DFT results

We ran DFT (PBEsol) on Mn substituting for Al at the Σ3 (111)[1-10] symmetric tilt grain boundary in RhAl with the CsCl structure (one segregated atom for every 0.61 nm² of boundary) (remark: not checked against measurements) and found that its minimum segregation energy over all sites, relative to a substitutional site in bulk RhAl (negative if bound) is 0.02 eV.